BiTh3N3 [P63mc]
functional: PBE
ΔEf: -1.34 eV per atom

Zr2NiZnB2 [Amm2]
functional: r2SCAN
ΔEf: -0.65 eV per atom

PdWF8 [Cmcm]
functional: r2SCAN+U+rVV10
ΔEf: -2.28 eV per atom

Heusler Rh2MnSi
functional: r2SCAN
ΔEf: -0.74 eV per atom

Lu2ZnHfO6 [P21]
functional: r2SCANh
ΔEf: -3.40 eV per atom

ZnNiF6 [R-3]
functional: r2SCAN+U
ΔEf: -1.96 eV per atom

MnRhIr2Si2 [P21/m]
functional: r2SCAN
ΔEf: -0.71 eV per atom

Ba3PdPt5 [P-3m1]
functional: r2SCAN
ΔEf: -0.83 eV per atom

LaPdGe3 [I4mm]
functional: PBE
ΔEf: -0.69 eV per atom

Mg4Mn2TiO8 [I4/mmm]
functional: HSE06
ΔEf: -2.61 eV per atom

Hg2AlBr4 [P-1]
functional: r2SCAN+rVV10
ΔEf: -0.87 eV per atom

La2YGe6 [Cmmm]
functional: r2SCAN
ΔEf: -0.67 eV per atom

NiFeSe4 [P21/c]
functional: r2SCAN
ΔEf: -0.30 eV per atom

Th2Mn12P7 [P-6]
functional: r2SCAN
ΔEf: -0.71 eV per atom

RbYW2O8 [P-3m1]
functional: HSE06
ΔEf: -2.58 eV per atom

SnS8 [I-4]
functional: PBE
ΔEf: -0.06 eV per atom

ZrTcSi [Pnma]
functional: r2SCAN
ΔEf: -0.80 eV per atom

HfVF6 [Fm-3m]
functional: r2SCAN+rVV10
ΔEf: -3.69 eV per atom

K3CoS3 [C2/m]
functional: r2SCAN
ΔEf: -1.07 eV per atom

CaBeH4 [Cmcm]
functional: r2SCAN
ΔEf: -0.45 eV per atom

KV2SiO6 [Cc]
functional: r2SCAN+U
ΔEf: -2.65 eV per atom

Li4TiS4 [P-43m]
functional: HSEsol
ΔEf: -1.42 eV per atom

NiBe2Ge [I4/mmm]
functional: r2SCAN
ΔEf: 0.12 eV per atom

LaPtSn [P-62m]
functional: r2SCAN
ΔEf: -1.16 eV per atom